First-principles data

Crystal	Symmetry	System	Method	Result
triclinic Na2W2O7 (sodium ditungstate)	P-1, No. 2	gap: G0W0	the Bethe-Salpeter equation (on r²SCAN's bands, from G0W0's gap)	calculated E_opt (lowest bright exciton, QP gap from G0W0) 4.68 eV
trigonal Co2NiSi6	P-3m1, No. 164	-	DFT (r2SCAN)	crystallographic density Dx 5.06 g/cm³; E_hull (compound itself excluded from the hull) -5 meV per atom; cohesive energy 5.09 eV per atom; total density of states (TDOS) at EF 0.22 per eV per atom
orthorhombic RbBiO2	Ima2, No. 46	-	DFT (r2SCAN)	magnetization M 0.0 μB per atom
rhombohedral Na2AlO2	R-3m, No. 166	-	r²SCAN+rVV10	atomic volume 12 A^3/atom